{"formula": "ordered Hf0.5Zr0.5O2", "sg": "No. 7", "case": "fluorine-on-oxygen substitution complexed with a strontium-on-hafnium substitution, polar orthorhombic phase, Hf and Zr in alternate (001) planes, charge -1, on the O site with 2 Hf at 2.04 to 2.13 Å and 1 Zr at 2.17 Å, atom: Sr with 1 F at 2.26 Å and 7 O at 2.31 to 3.08 Å, part of the defect", "xc": "HSE06 ΔSCF on r2SCAN geometries", "remark": "such values missed their lab check, which had only other elements", "Sr 3d XPS chemical shift vs. Sr on the Hf site (q = -2) [eV]": 0.45}